DFT results

r2SCAN+rVV10 run on free-standing ZrO2 slab (parent phase: polar orthorhombic Pca21, orientation: (101), cation layers: 8), bulk P ∥ c, 1×2 cell, 3 × [F⁻(ads) on the +P face, substitutional F_O on the −P face] per 74 Å² cell (remark: not checked against measurements; includes the effect of the field from its faces' net charge) finished: surface excess stress per side of the slab, parallel to the 5.06 Å cell axis (negative if compressive) = 0.85 N/m, surface excess stress per side of the slab, at right angles to the 5.06 Å cell axis (negative if compressive) = 3.69 N/m, absolute excess shear stress per surface along the 5.06 Å lattice vector = 1.62 N/m